Computed values

[r2SCAN meta-GGA] tetragonal niobium vanadium silicide (NbVSi) (space group P4/nmm, #129): formation energy = -0.68 eV per atom
[DFT (PBEsol)] rhombohedral Cu2STe (space group R3m, #160): lowest optical phonon at the zone centre (negative if imaginary) = 36.22 cm⁻¹
[DFT (PBEsol)] cubic rubidium zinc fluoride (Rb2ZnF6) (space group Fm-3m, #225) (remark: without LO-TO splitting): highest zone-center phonon frequency = 482 cm⁻¹
[PET-MAD-S 1.6 (machine-learned potential)] Ta6W4CuRh (space group I4/mmm): volume = 16.4 Å³ per atom
[HSE06 hybrid DFT] orthorhombic potassium mercury indium selenide (KHg2InSe4) (space group I222, #23): calculated smallest direct gap = 2.400 eV
[DFT (PBEsol)] MgYPdAg (space group R3m), on the lattice of MgLaPdAg: calculated band gap = 0.00 eV
[AM05] monoclinic lanthanum yttrium oxide (LaY3O8) (space group Cm, #8): volume = 13.2 Å³ per atom
[mBEEF] La2Ge2Se (space group R-3m), at 6 GPa: volume = 23.9 Å³ per atom
[revTPSS] Sc3HfN4 (space group Cmmm): density of states within about 0.2 eV of the Fermi level = 0.141 states/eV per atom
[r2SCAN meta-GGA] RbRhF6 (space group R-3m) (remark: doubtful: two programs disagree under PBEsol): formation energy = -2.07 eV per atom
[HSE06+D3] trigonal LaH2I (space group P-3m1, #164), +3.6% shear strain between [11-20] and [0001]: mean distance to the nearest neighbour = 2.592 Å, shortest distance from La to its first shell of neighbours = 2.367 Å, longest distance from La to its first shell of neighbours = 2.566 Å
[DFT-LDA] Cu3Au-type Pd3Sn, +0.75% biaxial strain in the (111) plane: lowest optical phonon at the zone centre (negative if imaginary) = 111.8 cm⁻¹
[r2SCAN meta-GGA] trigonal intermetallic HfV2Rh9 (space group P-3m1, #164), +0.8% biaxial strain in the (0001) plane: lattice constant a = 5.452 Å, lattice constant c = 6.587 Å, density = 11.81 g/cm³, mean distance to the nearest neighbour = 2.661 Å, shortest distance from V to its first shell of neighbours = 2.659 Å, longest distance from V to its first shell of neighbours = 2.727 Å
[HSE06 hybrid DFT] chalcopyrite lithium gallium selenide: bulk modulus = 39 GPa
[DFT (PBEsol)] MoCo2 (space group Immm) (remark: without LO-TO splitting): highest zone-center phonon frequency = 244 cm⁻¹
[HSE06 hybrid DFT] tetragonal LaIrSiN (space group P4/nmm, #129): calculated band gap = 0.00 eV
[SevenNet-0 (machine-learned potential)] tetragonal intermetallic Pd2PtAu (space group P4/mmm, #123) (remark: without LO-TO splitting): highest zone-center phonon frequency = 144 cm⁻¹
[DFT (PBEsol)] SrSn4Se5 (space group Immm), -1% uniaxial strain along [010]: energy relative to the unstrained cell = 1.198 meV/atom, uniaxial stress, positive in tension = -1.439 GPa
[DFT-LDA] L21 MnRu2Sn (remark: not the ground state): formation energy = 0.01 eV per atom
[r2SCAN meta-GGA] orthorhombic intermetallic Ti6CdCu2 (space group Fmmm, #69): volume = 16.2 Å³ per atom
[r2SCAN meta-GGA] orthorhombic intermetallic Fe2NiPd (space group Cmmm, #65): volume = 12.5 Å³ per atom
[r2SCAN meta-GGA] trigonal MgCd2STe2 (space group P3m1, #156): elastic constant C13 = 28.88 GPa, elastic constant C33 = 76.05 GPa, elastic constant C44 = 12.72 GPa, Poisson's ratio (Hill average) = 0.343, longitudinal speed of sound in a polycrystal = 3.647 km/s, transverse speed of sound in a polycrystal = 1.784 km/s
[MN15-L] cubic intermetallic SrNbOsGa (space group F-43m, #216): calculated band gap = 0.33 eV
[DFT (PBEsol)] trigonal sodium scandium sulfide (NaScS2) (space group P-3m1, #164): hole mass (harmonic mean over directions) = 0.462 m_e, shear modulus (Hill average) = 33.71 GPa, Young's modulus (Hill average) = 83.91 GPa, elastic constant C11 = 116.8 GPa, elastic constant C12 = 37.32 GPa
[r2SCAN meta-GGA] cubic Ba2FeSbO6 (space group Fm-3m, #225) (remark: not the ground state): net magnetic moment = 0.50 μB per atom
[rMS-RPBEl] tetragonal intermetallic ZnAu2Al (space group P4/mmm, #123): volume = 15.8 Å³ per atom
[r2SCAN meta-GGA] monoclinic AlGa3P3As (space group Pm, #6): calculated smallest direct gap = 1.616 eV
[HSE12s+SOC] Hf2BSe MAX phase: density of states within about 0.2 eV of the Fermi level = 0.334 states/eV per atom
[r2SCAN meta-GGA] orthorhombic barium tin sulfide (Ba2SnS4) (space group Ama2, #40): formation energy = -1.70 eV per atom
[HSE06 hybrid DFT] Ga3Al2P5 (space group I-4m2): calculated band gap = 2.30 eV
[AM05] hexagonal intermetallic SrRhZn (space group P-6m2, #187): volume = 22.5 Å³ per atom
[PET-OMAD-S+D3(BJ) (machine-learned potential)] trigonal Sn3S5Se (space group P31m, #157): shear modulus (Hill average) = 25.23 GPa, Young's modulus (Hill average) = 63.59 GPa, elastic constant C11 = 126.7 GPa, elastic constant C12 = 40.41 GPa, elastic constant C13 = 23.72 GPa, elastic constant C33 = 39.72 GPa